Computed values

Calculations on an unsupported 8-cation-layer HfO$_{2}$ (011) slab cleaved from the monoclinic P21/c phase (with 1 × (3 O replaced by 2 N) on each face per 37 Å² cell) with r²SCAN+rVV10 (remark: the same calculation in HSE06 missed its lab check; the k-mesh can miss a band edge) yield an average bulk-referenced IP of the two surfaces of 5.96 eV.

With HSE06 on r²SCAN+rVV10 geometries, we obtain for an unsupported 3-cation-layer Hf$_{0.5}$Zr$_{0.5}$O$_{2}$ (111) slab cleaved from the monoclinic P21/c phase (Hf and Zr in alternate planes, with 4 H2O taken up on each face per 49 Å² cell) (remark: not checked against measurements; sensitive to the arrangement of H; the k-mesh can miss a band edge) an ionisation energy on the higher-vacuum-level side of 7.16 eV, an ionization energy of the surface with the lower vacuum level of 7.05 eV, a χ (face with higher E$_{vac}$) of 1.45 eV, an EA (lower-vacuum-level face) of 1.34 eV and a calculated E$_{g}$ (counting any surface states) of 5.71 eV.

With r²SCAN+rVV10, we obtain for a free-standing (110) film of 8 cation layers cut from monoclinic (P21/c) ZrO2 (with 2 × (O replaced by 2 F) on each face per 39 Å² cell) (remark: the same calculation in HSE06 missed its lab check; the k-mesh can miss a band edge) an average bulk-referenced IP of the two surfaces of 9.66 eV.